Calculated properties

CsNa2SbSeS3 (space group Cm, No. 8) by GW (G0W0@r2SCAN) -> computed direct band gap 4.162 eV
BaAu2Si2 (space group I4/mmm, No. 139) by vdW-DF2 -> compression modulus 58 GPa
VIr2Zn (space group P4/mmm, No. 123) by DFT (LDA) -> wavenumber of the lowest-lying optical phonon at the Brillouin zone centre (negative if imaginary) 92.34 cm-1
Au2AgInSb (space group P3m1, No. 156) by DFT (r2SCAN) -> mean atomic volume 22.5 Å3/atom
SrAu2AgAl2 (space group P-3m1, No. 164) by HISS -> computed band gap E_g 0.00 eV
Ca2V2O7 (space group P-1), +1% biaxial strain in the (001) plane by SevenNet-l3i5 (machine-learned potential) -> E_strained − E_unstrained 1.229 meV/atom, mean in-plane stress σ_∥ (positive = tensile) 1.411 GPa
AgIn2Sn2 (space group Fmm2) by HISS -> mean atomic volume 24.5 Å3/atom
ordered BaTeSe0.5S0.5 (space group P1, No. 1), +2.4% biaxial strain in the (001) plane, other dimensions held by PET-OMat-S (machine-learned potential) -> E_strained − E_unstrained 7.418 meV/atom, mean in-plane stress σ_∥ (positive = tensile) 1.214 GPa
Y3SnAs4 (space group Pm-3m, No. 221) by DFT-PBEsol -> mean atomic volume 24.0 Å3/atom
Ba2AuAs (space group Fm-3m, No. 225) by r2SCAN+SOC -> formation energy per atom -1.12 eV/atom
Ca2AsPS6 (space group R3, No. 146) by SG4 (remark: doubtful: it includes the strain energy of another functional's geometry) -> formation energy per atom -0.88 eV/atom
defect chalcopyrite cadmium thiogallate by BEEF-vdW -> computed direct band gap 2.173 eV; vs experiment: smallest direct gap 3.25 eV (thiogallate, 300 K, forbidden transition, optical)
hcp ruthenium metal (space group P6_3/mmc, No. 194), -2% uniaxial strain along [1-100] by DFT-PBEsol (remark: doubtful) -> E_strained − E_unstrained 9.195 meV/atom
TaGa (space group P2_1/m, No. 11) by PET-MAD-S 1.6 (machine-learned potential) -> Γ-point frequency of the computational cell's topmost phonon branch 283.2 cm-1
hafnium trisulfide (space group P2_1/m, No. 11), -4.5% uniaxial strain along [010] by LDA (VWN) -> computed band gap E_g 0.38 eV; vs experiment: unstrained HfS3 (ZrSe3 type, P21/m): optical gap 2.8 eV (optical absorption)
Sc6BiAs2Se3 (space group C2/m, No. 12) by DFT-PBEsol -> computed band gap E_g 0.00 eV